An O atom (bonded to 2 Ga and 2 Zn; 2.66 Å from the defect) at an O vacancy holding one H (charge -1; as H on metal; the missing O was bonded to 1 In and 3 Zn; nearest metals In at 1.6 Å, In at 1.8 Å, Zn at 2.0 Å, Zn at 3.6 Å and In at 3.9 Å) in melt-quenched amorphous InGaZnO4 (quench rate 270 K/ps) was studied in r2SCAN meta-GGA (remark: not checked against measurements; a learned potential made the glass; metals trap two of the electrons, and in HSE06 such forms are almost never as stable as charge +1; includes a lasting rearrangement of the glass; without the cell's charged background, about 0.2 eV higher per unit of positive charge; with the core hole its sign may differ), where its initial-state chemical shift of the O 1s binding energy from its mean in the defect-free film equals 0.05 eV and its initial-state contribution to the O 1s binding energy shift, referenced to the same atom with no defect present equals 0.19 eV.

Within r2SCAN meta-GGA, an O atom (bonded to 1 Ga and 2 Zn; 2.68 Å from the defect) at interstitial H (charge -1; as a hydroxyl; nearest metals In at 2.6 Å, In at 2.7 Å, Zn at 2.8 Å, Ga at 2.8 Å and Zn at 3.2 Å) in amorphous 2:1:1 indium-gallium-zinc oxide (remark: not checked against measurements; a learned potential made the glass; it may ionize in a larger cell; metals trap two of the electrons, and in HSE06 such forms are almost never as stable as charge +1; without the cell's charged background, about 0.2 eV higher per unit of positive charge; with the core hole its sign may differ) is found to have an initial-state chemical shift of the O 1s binding energy from its mean in the defect-free film of 0.09 eV and an initial-state contribution to the O 1s binding energy shift, referenced to the same atom with no defect present of 0.13 eV.

An O atom (bonded to 3 In and 1 Zn; 3.85 Å from the defect) at an O vacancy holding one H (charge -1; as H on metal; the missing O was bonded to 1 In and 2 Ga; nearest metals Zn at 1.7 Å, In at 1.8 Å, In at 2.3 Å, In at 2.4 Å and Ga at 3.5 Å) in amorphous 4:1:1 indium-gallium-zinc oxide was studied in r2SCAN meta-GGA (remark: not checked against measurements; a learned potential made the glass; metals trap two of the electrons, and in HSE06 such forms are almost never as stable as charge +1; without the cell's charged background, about 0.2 eV higher per unit of positive charge; with the core hole its sign may differ), where its initial-state chemical shift of the O 1s binding energy from its mean in the defect-free film equals 0.07 eV and its initial-state contribution to the O 1s binding energy shift, referenced to the same atom with no defect present equals -0.12 eV.

The model's only O atom bonded to two Zn and one Hf in the amorphous In3GaZn2O8 in a stack of a-HfO2/a-In3GaZn2O8 stack was studied in PBEsol on HSE06 geometries (remark: atoms' shifts narrowly missed their lab check; one small model of the interface), where its initial-state ΔE_B(O 1s) relative to the mean E_B inside amorphous In3GaZn2O8 equals -0.13 eV.

An O atom (bonded to 4 In; 3.41 Å from the defect) at interstitial H (charge -1; as H on metal; nearest metals In at 1.9 Å, In at 2.1 Å, In at 3.6 Å, In at 3.7 Å and In at 3.8 Å) in amorphous indium zinc oxide with an atomic In:Zn ratio of 2:1 was studied in r2SCAN meta-GGA (remark: not checked against measurements; a learned potential made the glass; usually not the lowest form at this charge; without the cell's charged background, about 0.2 eV higher per unit of positive charge; with the core hole its sign may differ), where its initial-state chemical shift of the O 1s binding energy from its mean in the defect-free film equals -0.04 eV and its initial-state contribution to the O 1s binding energy shift, referenced to the same atom with no defect present equals -0.02 eV.

Within r2SCAN meta-GGA, an O atom (bonded to 2 In, 1 Ga and 1 Zn; 3.99 Å from the defect) at interstitial H (charge -1; as H on metal; nearest metals Ga at 1.8 Å, In at 2.0 Å, Ga at 2.8 Å, Ga at 3.0 Å and Ga at 3.2 Å) in amorphous 2:3:1 indium-gallium-zinc oxide (remark: not checked against measurements; a learned potential made the glass; usually not the lowest form at this charge; without the cell's charged background, about 0.2 eV higher per unit of positive charge; with the core hole its sign may differ) is found to have an initial-state chemical shift of the O 1s binding energy from its mean in the defect-free film of -0.18 eV and an initial-state contribution to the O 1s binding energy shift, referenced to the same atom with no defect present of -0.32 eV.

Within r2SCAN meta-GGA, an O atom (bonded to 2 In and 1 Ga; 2.65 Å from the defect) at an O vacancy holding one H (charge -1; as H on metal; the missing O was bonded to 4 In; nearest metals In at 2.0 Å, In at 2.1 Å, In at 2.2 Å, In at 2.8 Å and Ga at 3.3 Å) in amorphous indium gallium oxide with an atomic In:Ga ratio of 1:2 (remark: not checked against measurements; a learned potential made the glass; metals trap two of the electrons, and in HSE06 such forms are almost never as stable as charge +1; without the cell's charged background, about 0.2 eV higher per unit of positive charge; with the core hole its sign may differ) is found to have an initial-state chemical shift of the O 1s binding energy from its mean in the defect-free film of -0.66 eV and an initial-state contribution to the O 1s binding energy shift, referenced to the same atom with no defect present of -0.13 eV.

An O atom (bonded to 3 Ga; 3.65 Å from the defect) at an O vacancy (charge +2; the missing O was bonded to 3 Ga; nearest metals Ga at 1.9 Å, Ga at 2.1 Å, Ga at 2.3 Å, Ga at 3.0 Å and Ga at 3.1 Å) in non-crystalline Ga2O3 was studied in r2SCAN meta-GGA (remark: not checked against measurements; a learned potential made the glass; includes a lasting rearrangement of the glass; without the cell's charged background, about 0.2 eV higher per unit of positive charge; with the core hole its sign may differ), where its initial-state chemical shift of the O 1s binding energy from its mean in the defect-free film equals 0.26 eV and its initial-state contribution to the O 1s binding energy shift, referenced to the same atom with no defect present equals -0.17 eV.

An O atom (bonded to 1 In, 1 Ga and 1 Zn; 2.64 Å from the defect) at an O vacancy holding two H (charge 0; as two H on metals; the missing O was bonded to 1 In, 1 Ga and 1 Zn; nearest metals Ga at 2.2 Å, Zn at 2.2 Å, In at 2.3 Å, Zn at 3.3 Å and Zn at 3.5 Å) in amorphous In-Ga-Zn oxide (In:Ga:Zn = 1:3:6) was studied in r2SCAN meta-GGA (remark: not checked against measurements; a learned potential made the glass; with the core hole its sign may differ), where its initial-state chemical shift of the O 1s binding energy from its mean in the defect-free film equals -0.49 eV and its initial-state contribution to the O 1s binding energy shift, referenced to the same atom with no defect present equals 0.02 eV.

Within r2SCAN meta-GGA, an O atom (bonded to 4 Zn; 3.94 Å from the defect) at an O vacancy (charge +2; the missing O was bonded to 4 Zn; nearest metals Zn at 1.7 Å, Zn at 2.1 Å, Zn at 2.9 Å, Zn at 2.9 Å and Zn at 3.0 Å) in amorphous indium zinc oxide with an atomic In:Zn ratio of 1:5 (remark: not checked against measurements; a learned potential made the glass; without the cell's charged background, about 0.2 eV higher per unit of positive charge; with the core hole its sign may differ) is found to have an initial-state chemical shift of the O 1s binding energy from its mean in the defect-free film of -0.19 eV and an initial-state contribution to the O 1s binding energy shift, referenced to the same atom with no defect present of 0.13 eV.

Within r2SCAN meta-GGA, an O atom (bonded to 3 In; 2.44 Å from the defect) at interstitial H (charge -1; as H on metal; nearest metals In at 1.9 Å, In at 1.9 Å, In at 2.6 Å, In at 2.6 Å and In at 3.8 Å) in non-crystalline In2O3 (remark: not checked against measurements; a learned potential made the glass; usually not the lowest form at this charge; without the cell's charged background, about 0.2 eV higher per unit of positive charge; with the core hole its sign may differ) is found to have an initial-state chemical shift of the O 1s binding energy from its mean in the defect-free film of -0.31 eV and an initial-state contribution to the O 1s binding energy shift, referenced to the same atom with no defect present of -0.35 eV.

An O atom (bonded to 3 Ga; 3.87 Å from the defect) at interstitial H (charge +1; as a hydroxyl; nearest metals In at 2.4 Å, Ga at 2.5 Å, In at 2.6 Å, Ga at 3.0 Å and Ga at 3.4 Å) in amorphous indium gallium oxide with an atomic In:Ga ratio of 1:5 was studied in r2SCAN meta-GGA (remark: not checked against measurements; a learned potential made the glass; without the cell's charged background, about 0.2 eV higher per unit of positive charge; with the core hole its sign may differ), where its initial-state chemical shift of the O 1s binding energy from its mean in the defect-free film equals 0.15 eV and its initial-state contribution to the O 1s binding energy shift, referenced to the same atom with no defect present equals -0.02 eV.

An O atom (bonded to 2 In, 1 Ga and 1 Zn; 2.95 Å from the defect) at interstitial H (charge -1; as H on metal; nearest metals In at 1.7 Å, Ga at 2.5 Å, Ga at 2.6 Å, Ga at 3.3 Å and Ga at 3.3 Å) in amorphous 2:2:1 indium-gallium-zinc oxide was studied in r2SCAN meta-GGA (remark: not checked against measurements; a learned potential made the glass; the structure isn't a minimum in HSE06; usually not the lowest form at this charge; without the cell's charged background, about 0.2 eV higher per unit of positive charge; with the core hole its sign may differ), where its initial-state chemical shift of the O 1s binding energy from its mean in the defect-free film equals 0.67 eV and its initial-state contribution to the O 1s binding energy shift, referenced to the same atom with no defect present equals -0.29 eV.

An O atom (bonded to 2 In and 1 Zn; 3.32 Å from the defect) at an O vacancy (charge +2; the missing O was bonded to 2 In and 1 Ga; nearest metals In at 2.0 Å, In at 2.2 Å, Ga at 2.3 Å, In at 3.6 Å and Zn at 3.8 Å) in amorphous In-Ga-Zn oxide (In:Ga:Zn = 10:1:1) was studied in r2SCAN meta-GGA (remark: not checked against measurements; a learned potential made the glass; includes a lasting rearrangement of the glass; without the cell's charged background, about 0.2 eV higher per unit of positive charge; with the core hole its sign may differ), where its initial-state chemical shift of the O 1s binding energy from its mean in the defect-free film equals 0.05 eV and its initial-state contribution to the O 1s binding energy shift, referenced to the same atom with no defect present equals 0.34 eV.

An O atom (bonded to 1 Ga and 2 Zn; 2.59 Å from the defect) at an O vacancy (charge +2; the missing O was bonded to 1 Ga and 2 Zn; nearest metals Zn at 2.1 Å, Ga at 2.5 Å, Zn at 2.5 Å, Ga at 2.6 Å and Ga at 3.7 Å) in amorphous gallium zinc oxide with an atomic Ga:Zn ratio of 1:2 was studied in r2SCAN meta-GGA (remark: not checked against measurements; a learned potential made the glass; without the cell's charged background, about 0.2 eV higher per unit of positive charge; with the core hole its sign may differ), where its initial-state chemical shift of the O 1s binding energy from its mean in the defect-free film equals 0.03 eV and its initial-state contribution to the O 1s binding energy shift, referenced to the same atom with no defect present equals 0.42 eV.

Within r2SCAN meta-GGA, an O atom (neighbours Zn at 1.93 Å (which has 4 O), Zn at 1.97 Å (3 O), In at 2.18 Å (5 O), In at 2.34 Å (5 O); 2.77 Å from the defect) at an O vacancy (charge 0; the missing O was bonded to 2 In and 1 Zn; nearest metals Zn at 1.7 Å, In at 1.7 Å, In at 2.1 Å, In at 3.2 Å and In at 3.4 Å) in amorphous indium zinc oxide with an atomic In:Zn ratio of 1:1 (remark: not checked against measurements; a learned potential made the glass; with the core hole its sign may differ) is found to have an initial-state chemical shift of the O 1s binding energy from its mean in the defect-free film of 0.37 eV and an initial-state contribution to the O 1s binding energy shift, referenced to the same atom with no defect present of 0.52 eV.

An O atom (bonded to 4 Zn; 3.89 Å from the defect) at interstitial H (charge -1; as H on metal; nearest metals In at 1.8 Å, Ga at 2.4 Å, Zn at 2.6 Å, Zn at 2.7 Å and Ga at 3.3 Å) in amorphous 1:1:4 indium-gallium-zinc oxide was studied in r2SCAN meta-GGA (remark: not checked against measurements; a learned potential made the glass; usually not the lowest form at this charge; without the cell's charged background, about 0.2 eV higher per unit of positive charge; with the core hole its sign may differ), where its initial-state chemical shift of the O 1s binding energy from its mean in the defect-free film equals -0.58 eV and its initial-state contribution to the O 1s binding energy shift, referenced to the same atom with no defect present equals 0.00 eV.

An O atom (bonded to 4 In; 3.97 Å from the defect) at interstitial H (charge -1; as H on metal; nearest metals In at 1.9 Å, In at 1.9 Å, Zn at 2.7 Å, In at 3.2 Å and In at 3.3 Å) in amorphous 3:2:1 indium-gallium-zinc oxide was studied in r2SCAN meta-GGA (remark: not checked against measurements; a learned potential made the glass; usually not the lowest form at this charge; without the cell's charged background, about 0.2 eV higher per unit of positive charge; with the core hole its sign may differ), where its initial-state chemical shift of the O 1s binding energy from its mean in the defect-free film equals -0.48 eV and its initial-state contribution to the O 1s binding energy shift, referenced to the same atom with no defect present equals -0.02 eV.

Within r2SCAN meta-GGA, an O atom (bonded to 4 In; 3.57 Å from the defect) at interstitial H (charge -1; as H on metal; nearest metals In at 1.9 Å, In at 2.0 Å, In at 2.2 Å, In at 3.2 Å and Zn at 3.3 Å) in amorphous In-Zn oxide (In:Zn = 5:1) (remark: not checked against measurements; a learned potential made the glass; usually not the lowest form at this charge; without the cell's charged background, about 0.2 eV higher per unit of positive charge; with the core hole its sign may differ) is found to have an initial-state chemical shift of the O 1s binding energy from its mean in the defect-free film of 0.11 eV and an initial-state contribution to the O 1s binding energy shift, referenced to the same atom with no defect present of -0.26 eV.

Within r2SCAN meta-GGA, an O atom (neighbours Ga at 1.88 Å (which has 4 O), In at 2.21 Å (6 O), In at 2.22 Å (6 O), In at 2.36 Å (6 O)) in amorphous indium gallium oxide with an atomic In:Ga ratio of 1:1 (defect-free, quenched sample 3) (remark: not checked against measurements; a learned potential made the glass) is found to have an initial-state chemical shift of the O 1s binding energy from its mean in the defect-free film of 0.60 eV.

Within r2SCAN meta-GGA, an O atom (bonded to 1 In and 2 Ga; 3.00 Å from the defect) at an O vacancy holding two H (charge 0; as two H on metals; the missing O was bonded to 1 In and 2 Ga; nearest metals Ga at 1.9 Å, Ga at 2.0 Å, In at 2.3 Å, In at 3.2 Å and Ga at 3.2 Å) in amorphous indium gallium oxide with an atomic In:Ga ratio of 3:1 (remark: not checked against measurements; a learned potential made the glass; with the core hole its sign may differ) is found to have an initial-state chemical shift of the O 1s binding energy from its mean in the defect-free film of -0.12 eV and an initial-state contribution to the O 1s binding energy shift, referenced to the same atom with no defect present of 0.01 eV.

An O atom (neighbours Ga at 1.81 Å (which has 3 O), Ga at 1.88 Å (5 O), In at 2.12 Å (5 O); 2.1 Å from the defect) at an O vacancy holding one H (charge -1; as H on metal; the missing O was bonded to 1 In, 2 Ga and 1 Zn; nearest metals Ga at 1.3 Å, In at 1.7 Å, Zn at 2.7 Å, Ga at 3.1 Å and Zn at 3.3 Å) in amorphous 2:1:3 indium-gallium-zinc oxide was studied in r2SCAN meta-GGA (remark: not checked against measurements; a learned potential made the glass; metals trap two of the electrons, and in HSE06 such forms are almost never as stable as charge +1; without the cell's charged background, about 0.2 eV higher per unit of positive charge; with the core hole its sign may differ), where its initial-state chemical shift of the O 1s binding energy from its mean in the defect-free film equals -0.31 eV and its initial-state contribution to the O 1s binding energy shift, referenced to the same atom with no defect present equals -0.59 eV.

An O atom (bonded to 1 In, 1 Ga and 2 Zn; 3.11 Å from the defect) at interstitial H (charge -1; as a hydroxyl; nearest metals Zn at 2.3 Å, Zn at 2.3 Å, Ga at 2.5 Å, Ga at 2.8 Å and In at 3.0 Å) in amorphous 1:1:2 indium-gallium-zinc oxide was studied in r2SCAN meta-GGA (remark: not checked against measurements; a learned potential made the glass; metals trap two of the electrons, and in HSE06 such forms are almost never as stable as charge +1; without the cell's charged background, about 0.2 eV higher per unit of positive charge; with the core hole its sign may differ), where its initial-state chemical shift of the O 1s binding energy from its mean in the defect-free film equals 0.12 eV and its initial-state contribution to the O 1s binding energy shift, referenced to the same atom with no defect present equals -0.04 eV.

Within r2SCAN meta-GGA, an O atom (bonded to 2 In, 1 Ga and 1 Zn; 2.11 Å from the defect) at interstitial H (charge -1; as a hydroxyl; nearest metals Ga at 2.3 Å, In at 2.4 Å, Zn at 2.7 Å, In at 2.7 Å and Zn at 2.8 Å) in amorphous 2:1:2 indium-gallium-zinc oxide (remark: not checked against measurements; a learned potential made the glass; it may ionize in a larger cell; metals trap two of the electrons, and in HSE06 such forms are almost never as stable as charge +1; without the cell's charged background, about 0.2 eV higher per unit of positive charge; with the core hole its sign may differ) is found to have an initial-state chemical shift of the O 1s binding energy from its mean in the defect-free film of -0.27 eV and an initial-state contribution to the O 1s binding energy shift, referenced to the same atom with no defect present of 0.04 eV.